1. amorphous Al2O3 with 7.2 OH per nm², reaction O-H* + Ru(tmm)(CO)3 → O-Ru(CO)3(tmm·H)* (Ru(tmm)(CO)3 = tricarbonyl(trimethylenemethane)ruthenium) at a full inhibitor layer of butylphosphonic acid (bound by BuPO3H2 + OH* → PC4H10O3* + H2O; 5.4 per nm²), less one molecule per cell,, 1.11 nm² cell: r2SCAN+rVV10 (remark: not checked against measurements; from a constrained structure, not a true saddle; one patch of a glass that a learned potential made; the reference layer relaxed to a lower form; the slab has a lower form) apparent activation energy relative to the separated reactants 6.57 eV, activation barrier relative to the adsorbed state 7.17 eV, transition-state destabilization by the inhibitor (positive if raised), inhibited minus uninhibited surface at their respective best sites 6.10 eV
2. reaction 5 Al(CH3CH(CH2)CH3)3(g) + 2 Co(CO)3(NO)(g) → Co2Al5(s) + 15 CH3C(CH2)CH3(g) + 6 CO(g) + 15/2 H2(g) + 2 NO(g): ωB97M(2) with measured sublimation enthalpies and rev-vdW-DF2's formation energy of the solid (remark: the same calculation in ωB97M-V missed its lab check) reaction enthalpy at 298 K 15.62 eV
3. elementary step N2H4* + F* → NH2NH* + HF* on Mo(111): harmonic transition-state theory on r2SCAN+rVV10//rev-vdW-DF2 (remark: the same calculation in rev-vdW-DF2 missed its lab check on barriers) common logarithm of the rate constant of the back reaction in s⁻¹ per site, at 300 °C and unit coverages 10.4
4. amorphous carbon-doped silicon oxide (SiCOH) with a methyl/Si molar ratio of two thirds (represented by Si27C18O45H54), reaction Si-O + CH3OH → Si-OCH3 + H-O of one molecule with one Si-O bond, one bond chosen as representative, 1.62 Å long, coordination 3 O + 1 C at the attacked Si and 2 Si at the leaving O, angle at that O 150°: r2SCAN+rVV10 (remark: the glass is a bond-switching model) ZPE correction to the energy of the unreacted molecule next to the bond (relative to the free gas and bare glass) 0.05 eV, ZPE correction to the TS energy (relative to the gas-phase molecule and the empty glass) -0.03 eV, ZPE-corrected minus uncorrected reaction energy (both measured from the free gas and the empty glass) 0.06 eV
5. Si2N• center near the Si3N4/Si(001) interface, depth in Si = 0.7 Å, relative to interface 1: DFT-HSE06 (remark: one site in one model; shallow levels aren't counted) preferred charge state for a Fermi level at the Si valence-band edge 1 e, defect charge state with the Fermi level at the Si conduction band edge -1 e
6. step c-[CCCHCHCHCH](ad) → c-[CCCCHCHCH](ad) + H(ad) on the Si-terminated (112) facet of tetragonal-phase WSi2: harmonic transition-state theory on RPBE//rev-vdW-DF2 (remark: a much lower path may exist) log10 of the forward rate constant in s⁻¹ at 200 °C -3.2, log10 of the forward rate constant in s⁻¹ at 300 °C -0.5, log10 of the forward rate constant in s⁻¹ at 400 °C 1.4, common logarithm of the rate constant of the back reaction in s⁻¹ per site, at 300 °C and unit coverages -2.2
7. gas-phase dissociation GaMe2(CF3) → GaMe2 + CF3: ωB97M-V//ωB97X-D3(BJ) (remark: not checked against measurements) 0 K bond dissociation energy 3.35 eV
8. InGaZnO4 (amorphous, low density, 5.53 g/cm³), Ga atom (neighbours O at 1.79, 1.83, 1.89 and 1.95 Å; nearest metal Zn at 2.82 Å; 3.06 Å from the defect) at an O vacancy (charge +2; the missing O was bonded to 1 In and 2 Ga; nearest metals In at 2.3 Å, Ga at 2.5 Å, Zn at 2.9 Å, Ga at 3.1 Å and Ga at 3.5 Å): r2SCAN ΔSCF (remark: not checked against measurements; a learned potential made the glass; without the cell's charged background, about 0.2 eV higher per unit of positive charge) E_B(Ga 2p) − ⟨E_B(Ga 2p, defect-free film)⟩ 0.44 eV
9. non-crystalline Al2O3 layer over a non-crystalline InGa3Zn2O8 underlayer, O atom (bonded to 1 H at 0.96 Å, 1 Ga at 1.85 Å and 1 Zn at 2.16 Å; bonded to the added H; 0.8 Å into the amorphous InGa3Zn2O8 from the interface) at interstitial H (charge +1; 0.7 Å into the amorphous InGa3Zn2O8 from the interface) in a stack: DFT-HSE06 (remark: one small model of the interface; includes a wider rearrangement of the stack) ground-state IAO charge of O -0.84 e
10. near-interface Ga dangling bond with three As back-bonds at HfO2/GaAs(110), 1.0 Å into the GaAs from interface 2, the lower (110) face of GaAs against HfO2, total charge 0, reaction: Ga• + H2 → Ga-H + H: HISS + transition-state theory with a kT/h prefactor (remark: one path at one site in one model; the released atom ends up bonded, not free; not checked against measurements) log10(k_forward [s⁻¹]), ZPE included, at 125 °C 5.3, log10(k_forward [s⁻¹]), ZPE included, at 400 °C 8.7, log10(k_rev/s⁻¹) with zero-point energy correction at 125 °C 3.2, log10(k_rev/s⁻¹) with zero-point energy correction at 400 °C 7.4
11. bare Ir(111) slab, O atom (in Cl3MoO; bonded to Mo, and to Ir of the surface) of reacted MoOCl4 (split into Cl3MoO (on Ir) and Cl (on Ir)), at a coverage of 0.98/nm²: r2SCAN ΔSCF on r2SCAN+rVV10 geometries (remark: its lab check passed, but had no case like this; other products may be lower) BE(O 1s) relative to the Fermi edge with single-line experimental calibration 530.14 eV
12. GaN(0001), with OH on three in four of the top Ga atoms and H2O on the rest, after replacing 1.0 OH per nm² by Br, 1.05 nm² cell: r2SCAN+rVV10 (remark: from a provisional projection; the polar slab has an unscreened field; the starting surface has a lower form) average ICOHP of the Br-Ga bonds for added Br coordinated to 1 Ga -5.82 eV, mean ICOBI per Br–Ga bond, added Br with 1 Ga neighbours 0.80